DFT results

compound  functional  hole mass (along c) [m_e]  hole mass (along b) [m_e]  hole mass (along a) [m_e]
GdFeO3-type YTiO3  r2SCAN+U  6.1  7.2  8.0